DFT results

- Hf4CuAu3 (space group Pmm2), (021) surface: PBEsol surface energy per unit area 1.77 J m⁻²
- ScMoGe(001) slab (space group I4/mmm, tetragonal): r2SCAN surface energy per unit area 1.05 J m⁻²
- Ca<sub>2</sub>ZrO<sub>3</sub>(20-23) slab (space group P6<sub>3</sub>/mmc, hexagonal): r2SCAN (remark: may be polar) surface energy per unit area 1.24 J m⁻²
- Sc2Zr5S13 (space group P-1), (-111) surface: r2SCAN+rVV10 surface energy per unit area 0.53 J m⁻²
- Tc<sub>2</sub>MnPd<sub>3</sub>(11-21) slab (space group P-62m, hexagonal): r2SCAN surface energy per unit area 1.91 J m⁻²
- CoSi<sub>3</sub>P<sub>3</sub>(11-2) slab (space group Cm, monoclinic), nonmagnetic calculation: r2SCAN (remark: may be polar) surface energy per unit area 1.43 J m⁻²
- As4S4 (space group C2/c), (110) surface: r2SCAN+rVV10 surface energy per unit area 0.16 J m⁻²
- KPtGa<sub>6</sub>(111) slab (space group P4/mmm, tetragonal): PBEsol surface energy per unit area 0.88 J m⁻²
- Ru<sub>2</sub>PdPt(001) slab (space group P2/m, monoclinic): r2SCAN surface energy per unit area 1.31 J m⁻²
- SiAs<sub>2</sub>Se<sub>4</sub>(111) slab (space group P4<sub>2</sub>/m, tetragonal): r2SCAN+rVV10 surface energy per unit area 0.37 J m⁻²
- Zr<sub>2</sub>Ni<sub>2</sub>Sn(201) slab (space group P4/mbm, tetragonal), nonmagnetic calculation: r2SCAN surface energy per unit area 1.65 J m⁻²
- In3GaO6 (space group R3), (01-12) surface: r2SCAN surface energy per unit area 1.35 J m⁻²
- V2Mo4N7 (space group P63/mcm), (0001) surface: r2SCAN surface energy per unit area 3.89 J m⁻²
- Cu7Si6O18 (space group R3), (0001) surface: r2SCAN surface energy per unit area 0.68 J m⁻²
- Mo<sub>5</sub>N<sub>3</sub>(0001) slab (space group P6<sub>3</sub>/mmc, hexagonal): r2SCAN surface energy per unit area 2.39 J m⁻²
- Na<sub>2</sub>ZnF<sub>4</sub>(310) slab (space group Fd-3m, cubic): r2SCAN surface energy per unit area 0.54 J m⁻²
- half-Heusler TaPtGa(331) slab: PBEsol (remark: may be polar) surface energy per unit area 2.28 J m⁻²
- Ca<sub>3</sub>Ge<sub>2</sub>S<sub>2</sub>(10-17) slab (space group R-3m, rhombohedral): r2SCAN surface energy per unit area 0.59 J m⁻²
- Zn<sub>4</sub>Sb<sub>2</sub>Te<sub>3</sub>(103) slab (space group I4<sub>1</sub>/amd, tetragonal): r2SCAN+rVV10 surface energy per unit area 0.50 J m⁻²
- TaMo<sub>5</sub>N<sub>9</sub>(021) slab (space group Cm, monoclinic): r2SCAN surface energy per unit area 2.00 J m⁻²
- Ti3O (space group Pmma), (301) surface: r2SCAN surface energy per unit area 2.28 J m⁻²
- ZrPd<sub>6</sub>Zn(100) slab (space group P4/mmm, tetragonal): r2SCAN surface energy per unit area 1.61 J m⁻²
- MnBrCl(100) slab (space group Pmmn, orthorhombic): r2SCAN+rVV10 surface energy per unit area 0.20 J m⁻²
- MgZnTe<sub>2</sub>(001) slab (space group P-4m2, tetragonal): r2SCAN surface energy per unit area 0.37 J m⁻²